Calculated properties

compound, symmetry, theory, enthalpy of formation [eV/atom]
rhombohedral Sn9C, "R3m, No. 160", HSE, 0.42